DFT results

PBEsol gives AgAlSe$_{2}$ (space group Amm2) (remark: doubtful: it relaxed to a cell whose proportions differ from the given one's by over 8%) a density of states within about 0.4 eV of the Fermi level of 0.180 states/eV per atom and an energy relative to the I-42d order of 131.5 meV/atom.
LDA gives O$_{9}$Sr$_{3}$Ta$_{2}$Ti (space group P-3m1) a density of states within about 0.4 eV of the Fermi level of 0.206 states/eV per atom.